* Si₄O₅N₂/Si(001), Si atom (bonded to 1 H at 1.49 Å and 3 Si at 2.29 to 2.34 Å; bonded to the added H; 0.9 Å into the Si from the interface) at interstitial H (charge -1; 1.0 Å into the Si from the interface) in a stack: PBEsol ΔSCF on HSE06 geometries (remark: atoms' shifts narrowly missed their lab check; one small model of the interface; a bond of the stack has broken; the frozen core made Si's shifts 12% too large in test molecules) ΔEB(Si 2p) referenced to the mean EB inside the Si without the defect -0.59 eV, initial-state component of the Si 2p binding-energy shift, referenced to the average peak position inside the pristine silicon -0.86 eV, final-state relaxation part of the Si 2p chemical shift vs. the average line inside defect-free silicon 0.27 eV
* fluorinated monoclinic ZrO₂(1̄11) surface at a F coverage of 18.0 nm⁻², reaction Zr* + 4 F* + 3 NH3(g) → Zr vacancy + ZrF(NH2)3(g) + 3 HF(g) at a top Zr atom (originally bonded to 6 F; already out on the surface, 6.4 Å from its lattice site), surface: rebuilt, cell area: 1.33 nm²: r²SCAN+rVV10 (remark: this method missed its lab check on which materials etch; the surface has many rebuilt forms, and lower ones may exist; the surface is metastable, as it has a lower form) net reaction energy per atom removed 6.41 eV
* elementary step SiHF₃* + * → SiF₃* + H* on Pt(111): RPBE//rev-vdW-DF2 (remark: the path may rise further; it probably has a faster way to split; only an estimate, as no saddle converged) Ea,app (from the gas-phase reactant) 0.75 eV
* H₂* + Cl* → HCl* + H* step on the Si-terminated (110) facet of Mo₅Si₃: optB88-vdW//rev-vdW-DF2 (remark: not checked against measurements) surface reaction energy ΔE, each adsorbate in its own cell 0.95 eV
* amorphous SiCN:H with a hydrogen content of 21 at.% (simulation cell Si₄₆N₃₂C₂₆H₂₈), reaction Si-N + HCl → Si-Cl + H-N of one molecule with one Si-N bond, minimum over the sampled bonds of this type: r²SCAN+rVV10 (remark: this method missed its lab check on reaction energies; the glass is a bond-switching model; this glass's gap and easiest reactions may be those of defects) energy change on reaction, starting from the free gas and the gas-free glass (negative when favoured) -1.50 eV
* amorphous In-Ga mixed oxide with a molar In-to-Ga ratio of 1:1, H atom (neighbours Ga at 1.59 Å (which has 4 O), In at 2.01 Å (5 O); nearest O at 2.37 and 2.54 Å) at an O vacancy with one H 3.2 Å away (charge -1; as H on metal; the missing O was bonded to 3 In and 1 Ga; the metals nearest to the vacant site are Ga at 1.7 Å, In at 1.8 Å, In at 2.5 Å, Ga at 3.6 Å and Ga at 3.7 Å): DFT-r2SCAN (remark: such values missed their lab check, which had only other elements; a learned potential made the glass; metals trap two of the electrons, and in HSE06 such forms are almost never as stable as charge +1) ²H quadrupole coupling constant C_Q 0.075 MHz, electric field gradient asymmetry parameter 0.14
* SiC [P6₃mc], Cl replacing C at an edge-type threading dislocation with an a-type Burgers vector, polytype 4H, 1/3⟨11-20⟩(11̄00) slip system, ξ = [0001], minimum-energy core among those found, linear defect density of 1 per 10.1 Å: HSE06 on r²SCAN geometries (remark: not checked against measurements) thermodynamically stable defect charge state at the core, midgap Fermi level 1 e, equilibrium charge state q in the bulk for EF = E_VBM + Eg/2 3 e, Fermi level above the bulk VBM at which the defect at the core changes between charge states +2 and +1 1.01 eV, charge transition level ε(+3/+2) in the bulk, relative to the VBM 1.83 eV, charge transition level ε(+2/+1) in the bulk, relative to the VBM 2.27 eV, charge transition level ε(+1/0) in the bulk, relative to the VBM 2.54 eV
* GaN, pair made of Ga-site Be and Ga-site Be, charge -1, Cs symmetry, local vibrational mode: the 5th highest of 9, in a phonon gap: DFT-r2SCAN (remark: its lab check passed, but had no case like this) harmonic wavenumber ν̃ 475 cm^-1
* rutile SnO₂, O-site N, total magnetic moment 2 μB for q = +3 and 1 μB for q = +2: HISS (remark: it has rearranged away from the named sites; one charge is never the lowest (negative U)) configuration coordinate displacement ΔQ for the +3/+2 transition 3.54 amu^½ Å, largest shift in atomic position between the relaxed +3 and +2 charge states 0.31 Å
* hexagonal La2O3 [P-3m1], Ge on La's site next to Y on La's site, charge 0, spin 1/2, about Cs symmetry, nucleus: Ge with 4 O at 1.88 to 1.93 Å, part of the defect and with the most spin: r²SCAN on HSE06 geometries (remark: this charge is never the stable one) germanium-73 quadrupole coupling constant (QCC) 24.5 MHz, Voronoi spin population of the atom 0.431 electrons
* amorphous Ga-Zn oxide (Ga:Zn = 1:2), O atom (bonded to 2 Ga and 1 Zn; 3.40 Å from the defect) at an O vacancy (charge +2; the missing O was bonded to 1 Ga and 3 Zn; nearest metals Zn at 2.5 Å, Zn at 2.7 Å, Zn at 2.8 Å, Zn at 2.9 Å and Ga at 3.0 Å): DFT-r2SCAN (remark: such values missed their lab check; a learned potential made the glass; includes a lasting rearrangement of the glass) ¹⁷O quadrupole coupling C_Q (eQV_zz/h) 4.55 MHz, electric field gradient asymmetry parameter 0.64
* Ta₄N₅ [I4/m], Nb dissolved, chemical-potential range limited by precipitation of the pure elements or by vacancies forming spontaneously, without other compounds as competing phases: RPBE on r²SCAN geometries (remark: not checked against measurements) Ta-rich equilibrium activation enthalpy of interstitial diffusion, with its most stable site as the zero of energy 5.72 eV, N-rich equilibrium activation enthalpy of interstitial diffusion, with its most stable site as the zero of energy 7.49 eV